Simulation summary

transition-state theory on optB88-vdW//r2SCAN+rVV10 (no better than guessing on published processes) predicts that the initial uptake of MoCl5 after the inhibitor trimethoxy(propyl)silane (100 Pa; a full layer wherever it stays) on Cu2O(100) representing native copper oxide (bridging OH density 5.6 nm⁻²) versus a-SiO2 (OH density 4.1 nm⁻²) (10 Pa precursor partial pressure) (remark: r2SCAN+rVV10 missed its lab check on sticking probabilities; first steps on ideal surfaces, not a film's selectivity; one patch of a glass that a learned potential made; the slab has a lower form; this approach missed its lab check on selectivity; uptake on SiO2 may be too low; uptake on oxidised Cu may be too high) has a log10 of the uptake rate on oxidised Cu over that on SiO2 at 250 °C of 21.3, a log10 of the uptake rate on oxidised Cu over that on SiO2 at 400 °C of 17.6 and a log10 of the uptake rate on oxidised Cu over that on SiO2 at 550 °C of 1.0.